Simulation summary

formula, system, theory, remark, result
GeSe2 in the amorphous state, "one CH4 molecule, at rest in the lowest-energy site of one cell, centered 3.61 Å from the nearest atom of the pristine glass, shortest contact H–Se 3.09 Å", r²SCAN+rVV10, a learned potential made the glass, 7th highest harmonic vibrational wavenumber of the guest in the rigid glass 1310 cm^-1; 8th highest harmonic vibrational wavenumber of the guest in the rigid glass 1300 cm^-1; 9th highest harmonic vibrational wavenumber of the guest in the rigid glass 1300 cm^-1; 10th highest harmonic vibrational wavenumber of the guest in the rigid glass 180 cm^-1; 11th highest harmonic vibrational wavenumber of the guest in the rigid glass 140 cm^-1; 12th highest harmonic vibrational wavenumber of the guest in the rigid glass 120 cm^-1
amorphous Y2Si2O7, "one H2O molecule, at one cell's lowest site, centred 2.49 Å from the nearest atom of the undisturbed glass, closest contact H to O 1.58 Å, at rest", r²SCAN+rVV10, "a learned potential made the glass; for the intact gas, which may also react with the glass", 7th highest harmonic vibrational wavenumber of the guest in the rigid glass 360 cm^-1; 8th highest harmonic vibrational wavenumber of the guest in the rigid glass 330 cm^-1; 9th highest harmonic vibrational wavenumber of the guest in the rigid glass 250 cm^-1
amorphous Zr2Al2O7, "one Kr atom, at one cell's bottleneck, centred 0.89 Å from the nearest atom of the undisturbed glass, closest contact Kr to O 2.59 Å, at the transition state", r²SCAN+rVV10, a learned potential made the glass; bonds of the glass change; the gas only turns or shifts at the saddle; a lower path may be missing, "guest harm. vib. freq. (highest, glass fixed) 230 cm^-1; 2nd highest harmonic frequency from the guest-only partial Hessian 150 cm^-1"
Sc2O3 in the amorphous state, "one H2 molecule, at rest in the lowest-energy site of one cell, centered 2.01 Å from the nearest atom of the pristine glass, shortest contact H–O 1.98 Å", r²SCAN+rVV10, "a learned potential made the glass; for the intact gas, which may also react with the glass", "guest harm. vib. freq. (highest, glass fixed) 4060 cm^-1; 2nd highest harmonic frequency from the guest-only partial Hessian 1030 cm^-1; guest harm. vib. freq. (3rd highest, glass fixed) 760 cm^-1; 4th highest harmonic vibrational wavenumber of the guest in the rigid glass 720 cm^-1; 5th highest harmonic vibrational wavenumber of the guest in the rigid glass 400 cm^-1; 6th highest harmonic vibrational wavenumber of the guest in the rigid glass 390 cm^-1"
Hf2Si2O5N2 in the amorphous state, "one H2O molecule, guest at the saddle point, in the migration bottleneck of one glass model, centred 1.69 Å from the nearest atom before gas insertion, tightest contact H to O 1.40 Å", r²SCAN+rVV10, "a learned potential made the glass; bonds of the glass change; for the intact gas, which may also react with the glass; the gas reacts beyond the saddle; a lower path may be missing", 7th highest harmonic vibrational wavenumber of the guest in the rigid glass 620 cm^-1; 8th highest harmonic vibrational wavenumber of the guest in the rigid glass 540 cm^-1
BSG dielectric containing four boron atoms per 15 silicon atoms (represented by Si30B8O72), "one H2O molecule, at rest in the lowest-energy site of one cell, centered 2.14 Å from the nearest atom of the pristine glass, shortest contact O–B 1.79 Å", r²SCAN+rVV10, the glass is a bond-switching model, "guest harm. vib. freq. (highest, glass fixed) 3760 cm^-1; 2nd highest harmonic frequency from the guest-only partial Hessian 3670 cm^-1; guest harm. vib. freq. (3rd highest, glass fixed) 1570 cm^-1; 4th highest harmonic vibrational wavenumber of the guest in the rigid glass 720 cm^-1; 5th highest harmonic vibrational wavenumber of the guest in the rigid glass 620 cm^-1; 6th highest harmonic vibrational wavenumber of the guest in the rigid glass 320 cm^-1"
GeO2 in the amorphous state, "one He atom, at rest in the lowest-energy site of one cell, centered 3.26 Å from the nearest atom of the pristine glass, shortest contact He–O 3.26 Å", r²SCAN+rVV10, a learned potential made the glass, "guest harm. vib. freq. (highest, glass fixed) 60 cm^-1"
amorphous Al2SiO5, "one Kr atom, at one cell's bottleneck, in a ring of 4 Al, 2 Si and 6 O atoms, centred 1.37 Å from the nearest atom of the undisturbed glass, closest contact Kr to Al 2.60 Å, at the transition state", r²SCAN+rVV10, a learned potential made the glass; bonds of the glass change, "guest harm. vib. freq. (highest, glass fixed) 220 cm^-1; 2nd highest harmonic frequency from the guest-only partial Hessian 160 cm^-1"
MgAl2O4 in the amorphous state, "one Ar atom, at one cell's bottleneck, in a ring of 3 Al, 3 Mg and 6 O atoms, centred 1.5 Å from the nearest atom of the undisturbed glass, closest contact Ar to Mg 2.57 Å, at the transition state", r²SCAN+rVV10, a learned potential made the glass; bonds of the glass change, "guest harm. vib. freq. (highest, glass fixed) 230 cm^-1; 2nd highest harmonic frequency from the guest-only partial Hessian 180 cm^-1"
CaMgSi2O6 in the amorphous state, "one He atom, guest at the saddle point, in the migration bottleneck of one glass model, centred 1.92 Å from the nearest atom before gas insertion, tightest contact He to Ca 2.14 Å", r²SCAN+rVV10, a learned potential made the glass; bonds of the glass change; what the saddle joins is unconfirmed; the barrier is only a lower bound for its path, "guest harm. vib. freq. (highest, glass fixed) 590 cm^-1; 2nd highest harmonic frequency from the guest-only partial Hessian 420 cm^-1"
ZnSnO3 in the amorphous state, "one H2 molecule, at rest in the lowest-energy site of one cell, centered 2.29 Å from the nearest atom of the pristine glass, shortest contact H–O 2.16 Å", r²SCAN+rVV10, "a learned potential made the glass; for the intact gas, which may also react with the glass; a lower site may be missing", "guest harm. vib. freq. (highest, glass fixed) 4290 cm^-1; 2nd highest harmonic frequency from the guest-only partial Hessian 710 cm^-1; guest harm. vib. freq. (3rd highest, glass fixed) 560 cm^-1; 4th highest harmonic vibrational wavenumber of the guest in the rigid glass 510 cm^-1; 5th highest harmonic vibrational wavenumber of the guest in the rigid glass 410 cm^-1; 6th highest harmonic vibrational wavenumber of the guest in the rigid glass 340 cm^-1"
GeS2 in the amorphous state, "one Xe atom, guest at the saddle point, in the migration bottleneck of one glass model, centred 2.39 Å from the nearest atom before gas insertion, tightest contact Xe to S 3.21 Å", r²SCAN+rVV10, "a learned potential made the glass; the top is approximate, as no saddle converged", "guest harm. vib. freq. (highest, glass fixed) 90 cm^-1; 2nd highest harmonic frequency from the guest-only partial Hessian 80 cm^-1"
amorphous SiO_x network with stoichiometry x = 1.5 (represented by Si44O66), "one HF molecule, at rest in the lowest-energy site of one cell, centered 2.74 Å from the nearest atom of the pristine glass, shortest contact H–O 1.75 Å", r²SCAN+rVV10, the glass is a bond-switching model, "guest harm. vib. freq. (highest, glass fixed) 3580 cm^-1; 2nd highest harmonic frequency from the guest-only partial Hessian 690 cm^-1; guest harm. vib. freq. (3rd highest, glass fixed) 620 cm^-1; 4th highest harmonic vibrational wavenumber of the guest in the rigid glass 180 cm^-1; 5th highest harmonic vibrational wavenumber of the guest in the rigid glass 70 cm^-1; 6th highest harmonic vibrational wavenumber of the guest in the rigid glass 60 cm^-1"
amorphous As2Se3, "one CO2 molecule, at one cell's bottleneck, in a ring of 9 As and 8 Se atoms, centred 2.72 Å from the nearest atom of the undisturbed glass, closest contact O to As 2.80 Å, at the transition state", r²SCAN+rVV10, a learned potential made the glass; a lower path may be missing, "guest harm. vib. freq. (highest, glass fixed) 2370 cm^-1; 2nd highest harmonic frequency from the guest-only partial Hessian 1330 cm^-1; guest harm. vib. freq. (3rd highest, glass fixed) 550 cm^-1; 4th highest harmonic vibrational wavenumber of the guest in the rigid glass 510 cm^-1; 5th highest harmonic vibrational wavenumber of the guest in the rigid glass 190 cm^-1; 6th highest harmonic vibrational wavenumber of the guest in the rigid glass 160 cm^-1"
Nb2O5 in the amorphous state, "one H2O molecule, at one cell's bottleneck, in a ring of 8 Nb and 8 O atoms, centred 2.13 Å from the nearest atom of the undisturbed glass, closest contact H to O 1.68 Å, at the transition state", r²SCAN+rVV10, "a learned potential made the glass; for the intact gas, which may also react with the glass; the energy may include a settling of the glass; a lower path may be missing", 7th highest harmonic vibrational wavenumber of the guest in the rigid glass 290 cm^-1; 8th highest harmonic vibrational wavenumber of the guest in the rigid glass 250 cm^-1
TiSi2O6 in the amorphous state, "one CO2 molecule, at one cell's bottleneck, in a ring of 3 Ti, 3 Si and 6 O atoms, centred 2.28 Å from the nearest atom of the undisturbed glass, closest contact O to O 2.58 Å, at the transition state", r²SCAN+rVV10, "a learned potential made the glass; for the intact gas, which may also react with the glass", "guest harm. vib. freq. (highest, glass fixed) 2410 cm^-1; 2nd highest harmonic frequency from the guest-only partial Hessian 1350 cm^-1; guest harm. vib. freq. (3rd highest, glass fixed) 620 cm^-1; 4th highest harmonic vibrational wavenumber of the guest in the rigid glass 600 cm^-1; 5th highest harmonic vibrational wavenumber of the guest in the rigid glass 290 cm^-1; 6th highest harmonic vibrational wavenumber of the guest in the rigid glass 240 cm^-1"